When InSeBr [P3m1] is calculated with HSE06+D3, the theoretical band gap E_g is 2.61 eV.
When AlBN2 [P3m1] (+0.75% biaxial strain in the (0001) plane) is calculated with PBEsol, the static dielectric constant is 10.7.